Task: estimate the WC result for ZnLiCsS₂ (I4̄m2).
Answer: calculated bandgap 2.6 eV